According to ωB97M-V//ωB97X-D3(BJ), the gas-phase reaction SiCl3(CH2CH2CH3) + Si(OSiH3)3 → SiCl2(CH2CH2CH3) + SiCl(OSiH3)3 (second reactant: a molecular model of an E′ centre, which is a threefold Si with an unpaired electron; surface modeled: silica) (remark: not checked against measurements) has a Gibbs energy of reaction at 300 °C and 1 bar of -32.1 kJ/mol and a Gibbs energy of reaction at 400 °C and 1 bar of -32.5 kJ/mol.